At the r²SCAN+D4 level, 2H-CuAlO2 in P63/mmc (+1.5% biaxial strain in the (10-10) plane, other dimensions held) shows a calculated energy band gap of 2.1 eV.
According to PBEsol+D3(BJ), C20H16Cl4Cu4P4 in P-1 has a calculated energy band gap of 1.5 eV.
According to LAK, trigonal NbMo3CN3 in P3m1 ((0001) biaxial strain, ε∥ = +2.4%, ε⊥ = 0) has a calculated energy band gap of 0.0 eV.
At the PBEsol+DMFT level, tetragonal Cu2MnHfS4 in I-42m (biaxially strained by +1% in the (010) plane) shows a calculated energy band gap of 1.8 eV.
According to LDA, orthorhombic Nb3TiN3 in Immm has a calculated energy band gap of 0.0 eV.
At the EV93 level, rhombohedral MgZn6S6Se in R3m (biaxially strained by -2% in the (0001) plane) shows a calculated energy band gap of 2.3 eV.
According to r²SCAN+rVV10, cubic TiFeCoGe in F-43m has a calculated energy band gap of 0.0 eV.
According to M11, orthorhombic NaAlSTe in I212121 has a calculated energy band gap of 8.0 eV.